Mo<sub>3</sub>Mn<sub>2</sub>C (P2<sub>1</sub>) by r²SCAN -> volume 13.7 Å³/atom
Cu<sub>4</sub>O<sub>4</sub>Sn (Pcca, orthorhombic) by r²SCAN+rVV10 -> volume 12.3 Å³/atom
HfMoO<sub>5</sub> (Pnma, orthorhombic) by r²SCAN+rVV10 -> volume 18.9 Å³/atom
CoRh<sub>2</sub>Te<sub>4</sub> (Fd-3m, cubic) by r²SCAN -> volume 23.8 Å³/atom